Computed values

crystal; system; functional; μ at 0.25 Å separation [D]; μ at 0.3 Å separation [D]; μ at 0.35 Å separation [D]; μ at 0.4 Å separation [D]; μ at 0.45 Å separation [D]; μ at 0.5 Å separation [D]
an isolated pair of neutral V and Pd atoms; lowest electronic state found, positive if the Pd end is positive; scalar-relativistic r²SCAN; 0.12; 0.99; 0.88; 0.87; 1.19; 2.09